Calculated properties

one Sc atom on free-standing pristine monolayer 1H-MoTe2
functional: HSE06+rVV10 on r2SCAN+rVV10 geometries
remark: the same calculation in r2SCAN+rVV10 missed its lab check
binding energy (at its deepest site, against the free atom, positive if bound): 3.90 eV
energy relative to the free atom (at the transition state for passing through): -1.08 eV

one Pt atom on suspended single-layer 1H-MoS2 with two vertically aligned S vacancies, one per face
functional: RPBE on r2SCAN+rVV10 geometries
remark: the same calculation in r2SCAN+rVV10 missed its lab check
binding energy (at its deepest site, against the free atom, positive if bound): 4.32 eV
energy relative to the free atom (at the transition state for passing through): -1.25 eV
energy relative to an adatom on the pristine sheet (at its deepest site): -2.18 eV
energy relative to an adatom on the pristine sheet (at the transition state for passing through): 0.89 eV

iridium (Ir) (Fm-3m, No. 225), pair formed by an off-center O_Ir substitutional defect and an interstitial C atom, pair at 5.16 Å in a cell of 108 lattice sites, no bridging host atoms, 6 Ir in the first shell of C, 3 in that of O
functional: PBEsol on rescaled r2SCAN geometries
remark: not checked against measurements; may include binding to the vacancy beside O; the interaction reaches far, so further shells and periodic images may matter
binding energy (positive if they attract): 0.100 eV

one Cd atom on free-standing graphene with a four-atom hole (one C and its three neighbours) whose 6 rim atoms each carry one H
functional: RPBE on r2SCAN+rVV10 geometries
remark: the same calculation in r2SCAN+rVV10 missed its lab check
binding energy (at its deepest site, against the free atom, positive if bound): -0.13 eV
energy relative to the free atom (at the transition state for passing through): 2.87 eV
energy relative to an adatom on the pristine sheet (at its deepest site): 0.02 eV
energy relative to an adatom on the pristine sheet (at the transition state for passing through): 2.75 eV